{"compound": "La2BiO2", "space_group": "I4/mmm", "system": "C substituting for O, 10% C", "method": "DFT (PBEsol)", "remark": "doubtful", "density of electronic states g(E) within roughly 0.4 eV on either side of the Fermi level [states/eV per atom]": 0.326}
{"compound": "YScAlN3", "space_group": "P3m1", "system": "neutral vacant N site (next to 3 Sc and 3 Y), 24-atom cell, chemical potentials of the pure elements", "method": "PET-OMat-S+D3(BJ) (machine-learned potential)", "formation energy E_f [eV]": 4.30}
{"compound": "BiSbI6", "space_group": "R3", "method": "PET-OMat-S+D3(BJ) (machine-learned potential)", "Hill shear modulus [GPa]": 7.11, "Hill-averaged Young's modulus [GPa]": 17.62, "C11 [GPa]": 25.51, "C12 [GPa]": 6.25, "C13 [GPa]": 5.38, "C33 [GPa]": 17.83}
{"compound": "ordered In0.5Al0.5N", "space_group": "R-3m", "method": "r2SCAN meta-GGA", "volume [A^3/atom]": 10.4}